- 2nd intermediate in Si-Ge cleavage with OH⁻(aq) as the etching species and the SiH(GeH3)(SiH3)-GeH3 cluster standing in for SiGe, 3 further explicit waters, etchant at 1 mol/L, associative path; at this point: with the bond broken and a new group on the center: ωB97M-V/SMD//B3LYP-D4 partial charge on the central Si from IAO population analysis 0.69 e, IAO charge on the leaving Ge -0.37 e, Wiberg index of the Si–O bond just formed 0.73
- second intermediate on the aqueous F⁻ pathway for breaking the Si-Si bond of the SiH2(SiH3)-SiH3 silicon cluster, 4 further explicit waters, etchant at 1 mol/L, associative path; at this point: with the bond broken and a new group on the center: ωB97M-V/SMD//B3LYP-D4 partial charge on the central Si from IAO population analysis 0.90 e, IAO charge on the leaving Si -0.29 e